First-principles data

Within DD-RSH-CAM with spin-orbit coupling, Al1 N1 O1 Zn1 in Pmc2$_{1}$ is found to have a computed band gap of 4.5 eV. The (20-21) surface of Ca2Al3Si in P6/mmm was studied in DFT-r2SCAN, where its work function equals 3.9 eV. silicon monosulfide in Cmcm was studied in r²SCAN+D4, where its energy of formation equals 0.0 eV/atom. Within DFT-r2SCAN, As2 Bi4 Se3 in P$\bar{3}$m1 is found to have a volume of 30 Å³/atom.